Calculated properties

a bilayer of MoSSe (S-Mo-Se from the bottom) on MoSSe (Se-Mo-S from the bottom) in AbA AbA stacking, at +4% biaxial strain, sites lettered from the bottom, anions in capitals | HSE06-D3(BJ) on r2SCAN+rVV10 geometries (remark: not checked against measurements; sensitive to the layer spacing, which this method didn't relax) | relative energy with respect to AbA BcB stacking 137.28 meV per unit cell